With LAK on r2SCAN geometries, we obtain for Zn₂SnO₄ (P₄₁₂₂) with Ta at 6.25% of the Sn positions and a dopant density of 7.7×10^20 cm^-3 (periodic array of neutral dopants, at the undoped r2SCAN lattice, no spin-orbit coupling) (remark: the same calculation in HSE06 missed its lab check) a theoretical ΔE_g on doping (host-like band edges) of 0.067 eV.

With PBEsol on r2SCAN geometries, we obtain for amorphous Ru₅₀Ti₅₀ with one Ru atom replaced by Zr (mean over sites) (remark: not checked against measurements; a learned potential made the glass; only 2 sites gave a value; sites were chosen for an easy hop of the host's atom) an E_bind to an adjacent Ru vacancy (> 0 for attraction) of -0.08 eV.

Calculations on a suspended 0.61 nm diameter [110]-oriented nanowire of Ni (nickel) (Fm3̄m, no. 225) (7 atoms per repeat) with r2SCAN on rescaled PBEsol geometries yield a density of states at the Fermi level of 1.04 states/(eV atom).

With DFT-r2SCAN, we obtain for an O atom (neighbours Ga at 1.89 Å (which has 4 O), Ga at 1.97 Å (4 O), Ga at 2.02 Å (4 O); 2.01 Å from the defect) at an O vacancy (charge +1; the missing O was bonded to 3 Ga; nearest metals Ga at 1.9 Å, Ga at 2.2 Å, Ga at 3.1 Å, Ga at 3.1 Å and Ga at 3.2 Å) in amorphous form of Ga₂O₃ (remark: not checked against measurements; a learned potential made the glass; this form is never the stable one in HSE06) a ¹⁷O isotropic hfcc of -106 MHz, a smallest-magnitude principal value of the ¹⁷O hyperfine tensor of -91.0 MHz, a ¹⁷O hyperfine principal value (intermediate in magnitude) of -91.0 MHz and an oxygen-17 principal hyperfine parameter A of largest magnitude of -136 MHz.

With LAK on r2SCAN geometries, we obtain for an O atom (bonded to 3 In and 1 Ga; to 2 In and 1 Ga without the defect; 2.89 Å from the defect) at an O vacancy (charge 0; the missing O was bonded to 4 In; nearest metals In at 1.7 Å, In at 1.9 Å, In at 2.3 Å, In at 2.4 Å and Ga at 3.5 Å) in indium gallium oxide (amorphous, 2 In per 1 Ga) (remark: such values missed their lab check; a learned potential made the glass; it may ionize in a larger cell) a C_Q(¹⁷O) of 2.58 MHz.

With LAK on r2SCAN geometries, we obtain for a Ga atom (neighbours O at 1.89, 1.93, 1.95, 2.01 and 2.28 Å; H at 1.77 Å; nearest metal Ga at 2.97 Å; 1.77 Å from the defect) at interstitial H (charge -1; as H on metal; nearest metals Ga at 1.8 Å, In at 1.9 Å, Ga at 2.2 Å, Ga at 3.2 Å and Ga at 3.3 Å) in amorphous In-Ga-Zn-O (In:Ga:Zn = 1:4:1) (remark: such values missed their lab check; a learned potential made the glass; usually not the lowest form at this charge; includes a lasting rearrangement of the glass) a ⁷¹Ga quadrupolar coupling constant C_Q of 17.0 MHz and an electric field gradient asymmetry parameter of 0.45.

Calculations on the removal of one surface atom as CH2(g) on diamond(111), with one H on each top C atom, after adsorbing 13.7 H per nm² (0.88 nm² cell) with rev-vdW-DF2//r2SCAN+rVV10 (remark: not checked against measurements; a rebuilt layer, which a real surface needn't reach; an upper bound) yield a lowest-energy removal cost among the sites examined, any ligands taken off the surface of 6.89 eV.

With r2SCAN on HSE06 geometries, we obtain for Pd substituting for Mg in MgO (magnesium oxide) (charge -1, spin 1/2, about D4h symmetry, nucleus: Mg with 6 O at 1.99 to 2.12 Å, 4.23 Å from the atom with the most spin, mean of 4 alike) (remark: the isotropic part lacks core polarization) a ²⁵Mg isotropic hyperfine coupling constant of -3.31 MHz and an anisotropic ²⁵Mg hyperfine coupling constant b (A∥ = a + 2b) of -0.33 MHz.